| Crystal | Space group | System | Functional | Remark | Result |
|---|---|---|---|---|---|
| CoMnSe2 | P-4m2 | 2D sheet, 2 ML | rVV10 | doubtful | ⟨dNN⟩ 2.386 angstrom; thickness between the outermost atoms 8.526 angstrom; mean interlayer spacing ⟨d⟩ 5.591 angstrom |
| Cu3Ir(10-10) surface | P6_3/mmc | 9.0 Å thick film | optB88-vdW | doubtful: it includes the strain energy of another functional's geometry | surface formation energy 1.32 J/m^2 |
| BiInSn | - | (100)-cut slab, approximately 9 Å thick, with Hg on the outermost In sites | vdW-DF | - | electron work function 3.68 eV |
| AlBiO6Sr2 | P2_1/c | neutral bismuth vacancy defect, 40 atoms per supercell, pure elements as reference | N12 | doubtful: it includes the strain energy of another functional's geometry | formation energy 8.46 eV |
| ordered Hf0.75Ti0.25Te2 | R-3m | 2D sheet, 3 ML | MS-B86bl | - | electron work function 4.78 eV |
| ordered InAs0.75Sb0.25 | P-4m2 | tin incorporated on the arsenic sublattice (site 2 of 2), substituted fraction x = 1/12 | GGA-PBEsol | - | substitution energy E_sub 1.10 eV |
| Cu3GaTi2 | P2/m | - | GGA-PBEsol | doubtful: it relaxed to a cell whose proportions differ from the given one's by over 8% | magnetic moment per atom 0.27 Bohr magnetons per atom |
| Fe6GeMn | P-6m2 | neutral oxygen interstitial, 24 atoms per supercell, pure elements as reference | r2SCAN+rVV10 | - | formation energy -1.40 eV |